Simulation summary

| Compound | Functional | Remark | Standard reduction potential vs SHE [V] |
|---|---|---|---|
| the aqueous half-reaction [TiOCl2(OH)(H2O)2]⁻ + e⁻ ⇌ [TiCl2(OH)3(H2O)]²⁻ | r2SCAN-D4/SMD//B3LYP-D4 with 12 explicit outer waters | the method's mean absolute error on like measurements is 0.30 V | -1.01 |